{"compound": "α-cristobalite SiO2(101) slab bearing 4.9 single silanols (≡Si-OH) per square nanometer of surface", "system": "band of the symmetric Si-C stretch of CH3 bonded to Si (mixed with the symmetric Si-O stretch of O bonded to two Si; one mode per cell) at the reacting site before the step O-SiMe3* + Si2Cl6 → O-Si(SiCl3)Cl2* + SiMe3Cl (earlier: SiMe3(NMe2) binds at O-H and loses NMe2 as HNMe2; SiCl3 = trichlorosilyl), cell area 1.6 nm²", "method": "r²SCAN+rVV10", "remark": "less sure, as it couples to atoms that were held", "share of the named motion in the band [%]": 72}